{"compound": "C16H19BrN2O2", "space_group": "P21", "method": "r2SCAN+rVV10", "mean electron mass [electron masses]": 4.90}
{"compound": "ReLiNa4O6", "space_group": "C2/m", "method": "DFT (r2SCAN)", "mean electron mass [electron masses]": 2.20}
{"compound": "Zn2RbSbH2", "space_group": "Cmcm", "method": "DFT (r2SCAN)", "mean electron mass [electron masses]": 0.49}
{"compound": "CsMnSn2Cl8", "space_group": "P-1", "method": "r2SCAN+U+rVV10", "mean electron mass [electron masses]": 8.90}
{"compound": "C12H6N2O2S2", "space_group": "P21/c", "method": "r2SCAN+rVV10", "mean electron mass [electron masses]": 2.90}
{"compound": "Li5WO5", "space_group": "C2/m", "method": "r2SCAN+U", "mean electron mass [electron masses]": 1.20}
{"compound": "MoCoPoO6", "space_group": "P21212", "method": "r2SCAN+U+rVV10", "mean electron mass [electron masses]": 1.60}
{"compound": "USbS4", "space_group": "P2/m", "method": "r2SCAN+rVV10", "mean electron mass [electron masses]": 9.10}
{"compound": "Tl2B4O7", "space_group": "P-1", "method": "DFT (r2SCAN)", "mean electron mass [electron masses]": 4.30}
{"compound": "TlZnInS3", "space_group": "P21/m", "method": "r2SCAN+rVV10", "mean electron mass [electron masses]": 0.49}
{"compound": "KAsSeS", "space_group": "Cc", "method": "r2SCAN+rVV10", "mean electron mass [electron masses]": 0.69}
{"compound": "SrBi2O6Te", "space_group": "R3", "method": "DFT (r2SCAN)", "mean electron mass [electron masses]": 1.20}
{"compound": "C22H30O6S2", "space_group": "P-1", "method": "r2SCAN+rVV10", "mean electron mass [electron masses]": 15.00}
{"compound": "C11H19NO", "space_group": "P21", "method": "r2SCAN+rVV10", "mean electron mass [electron masses]": 3.60}
{"compound": "TiNa2Se3", "space_group": "P21/m", "method": "DFT (r2SCAN)", "mean electron mass [electron masses]": 2.10}
{"compound": "Pm2NdCs3Te6", "space_group": "C2/m", "method": "r2SCAN+rVV10", "mean electron mass [electron masses]": 0.47}